Calculated properties

In5As3S2O (#25) by LDA (remark: doubtful: the gap is so narrow that the bands may be crossed or inverted) → theoretical band gap 0.1 eV